MACE-MPA-0 (machine-learned potential) run on C10H6P4O4 in Fmmm (remark: doubtful: it includes the strain energy of another functional's geometry) finished: formation energy = -0.27 eV/atom
mBEEF run on BaFeSO6 in P312 finished: formation energy = -1.81 eV/atom
TM run on V2Sn3S6Se4 in P3m1 (remark: doubtful: it includes the strain energy of another functional's geometry) finished: formation energy = -0.60 eV/atom
r2SCAN meta-GGA run on CaCu2SiSe3Te in Amm2, ordered, space group Cm, 41% unlike pairs (remark: doubtful: it includes the strain energy of another functional's geometry) finished: formation energy = -0.71 eV/atom
r2SCAN meta-GGA run on Hf6InBi in Pm-3 finished: formation energy = -0.10 eV/atom
DFT-LDA run on CuSn in P6/mmm finished: formation energy = 0.09 eV/atom
r2SCAN+rVV10 run on Zn3Al3Si2TaO14 in P321 (remark: doubtful: it includes the strain energy of another functional's geometry) finished: formation energy = -2.73 eV/atom
HSE06 hybrid DFT run on TiMoIr2Co4 in Amm2 finished: formation energy = 0.05 eV/atom
MACE-MPA-0 (machine-learned potential) run on Mn3Fe3PdNi in Cmme finished: formation energy = 0.07 eV/atom
DFT-LDA run on C6H10BrNPbS2 in P-1 (remark: doubtful: it includes the strain energy of another functional's geometry) finished: formation energy = -0.27 eV/atom
GGA-PBEsol run on Nb8CuNi3In12 in R-3m finished: formation energy = 0.09 eV/atom
GGA-PBEsol run on ZrPt3Ge2Si2 in Pm finished: formation energy = -0.59 eV/atom
mBEEF run on NbOBr2I in C2 (remark: doubtful: it includes the strain energy of another functional's geometry) finished: formation energy = -1.48 eV/atom
GGA-PBEsol run on Hf4ZrS6Se4 in P3m1 (remark: doubtful: it includes the strain energy of another functional's geometry) finished: formation energy = -1.49 eV/atom
r2SCAN meta-GGA run on Lu2Co3NiSi4 in Ibam, ordered, space group Ibam, 50% unlike pairs finished: formation energy = -0.77 eV/atom
GGA-PBEsol run on Ba2Mg6SnSi2 in Cm finished: formation energy = -0.29 eV/atom